We ran DFT-r2SCAN on Ta3WTi2C6 (tantalum tungsten titanium carbide) (P-1) and found that its density of electronic states g(E) within roughly 0.4 eV on either side of the Fermi level is 0.324 states/eV per atom.
When the (110) surface plane of TiFe3Al2 intermetallic (P4/mmm) (12.2 Å thick layer) is calculated with DFT-r2SCAN (remark: doubtful: it includes the strain energy of another functional's geometry), the specific surface energy is 2.00 J/m2.
We ran PET-OMat-S (machine-learned potential) on Cd4MgZnS6 (cadmium magnesium zinc sulfide) (P1) and found that its speed of sound (shear waves, polycrystal) is 2.211 km/s and its Debye temperature Θ_D from the average sound velocity is 254.3 K.
We ran DFT-r2SCAN on Se substituting for Cu in stannite Cu2CdSiTe4 (I-42m) (1 in 8) and found that its net spin magnetic moment per cell is 1 Bohr magnetons and its highest spin moment of any atom is 0.270 Bohr magnetons.
When IrNiCuAl (F-43m) is calculated with rVV10 (remark: doubtful: it includes the strain energy of another functional's geometry), the formation enthalpy is -0.36 eV per atom.
When the (100) surface plane of Fe3Pt4Ni2 intermetallic (C2/m) (7.8 Å thick layer) is calculated with DFT-HSE06 (remark: doubtful: it includes the strain energy of another functional's geometry), the specific surface energy is 1.87 J/m2.
When a substitutional Au impurity at the Hg site (AuHg) (4-fold site) in Rb5Hg19 intermetallic (I4/m) (1 in every 19 substituted) is calculated with DFT-PBEsol, the substitutional energy is 0.17 eV.
We ran DFT-PBEsol on a neutral Ar interstitial defect (Ar(i)) in ZrVO4 (zirconium vanadium oxide) (C2/m) (vs. pure elements, 36 atoms/cell) and found that its formation enthalpy is 1.12 eV.
When a neutral O interstitial defect (O(i)) in Fr2AgSbCl6 (Fm-3m) (periodic cell with 30 atoms) is calculated with DFT-PBEsol, the calculated ε(lowest unoccupied) − ε(highest occupied) is 0.219 eV.
We ran SOGGA on YScNi2Zn intermetallic (Imm2) and found that its density of electronic states g(E) within roughly 0.2 eV on either side of the Fermi level is 0.683 states/eV per atom.
When the (010) surface plane of UReB4 (uranium rhenium boride) (Cmmm) (9.3 Å thick layer) is calculated with DFT-r2SCAN, the vacuum work function is 3.12 eV.
We ran DFT-r2SCAN on a substitutional As impurity at the Bi site (AsBi) in mullite-type Bi2Fe4O9 (1 in every 4 substituted) (remark: not the ground state) and found that its lattice parameter a is 8.019 Å, its lattice parameter b is 8.389 Å, its c-axis lattice parameter is 6.020 Å, its mean distance between the dopant and its 4 nearest neighbours is 2.009 Å and its relative variation of the volume per atom is -1.609 %.